First-principles data

At the DFT-r2SCAN level, diffusion of the pair of substitutional C and a vacancy on Si sites along the (114)[1-10] symmetric tilt grain boundary in C11b WSi2 (remark: not checked against measurements) shows a defect segregation energy with respect to bulk WSi₂ (negative = bound) of -3.18 eV.
At the RPBE level, diffusion of the interstitial O along the coincidence interface of tetragonal WSi2(110) with N-terminated TiN(111) (matched at 4:9 surface cells, rotated by 0.2°, TiN strained by 1.2% and 0.4%) (remark: the same calculation in r2SCAN missed its lab check; an idealized interface; some host atoms leave their sites in the lowest form) shows a defect segregation energy with respect to bulk WSi₂ (negative = bound) of -3.79 eV.